Calculated properties

Task: estimate the r2SCAN+rVV10//rev-vdW-DF2 result for the reaction Ru(CH2CHCHCH2)(PhEt)* + O* → Ru(cyclo[C(CHCH3)CHCHCHCHCH])(CH2CHCHCH2)* + OH* on Ru(10-11) (PhEt: ethylbenzene) (remark: this method puts whole depositions too far uphill; a bond is so stretched that an adsorbate may be little more than its pieces).
Answer: reaction energy (each species adsorbed separately) -0.11 eV

Q: What does RPBE//rev-vdW-DF2 give for the reaction CH4* → CH3* + H* on Mo(110) precovered with 7.1 CH3 per nm² (1.12 nm² cell) (remark: not checked against measurements)?
A: The reaction energy (each species adsorbed separately) is 0.62 eV.